Computed values

Hg2Cd3Se3Te2 (R3m) was studied in WC (remark: doubtful: it includes the strain energy of another functional's geometry), where its heat of formation equals -0.34 eV/atom.
tetragonal AgNbWO6 (P-42_1m) was studied in MS2, where its median optical transition energy E_med equals 5.435 eV.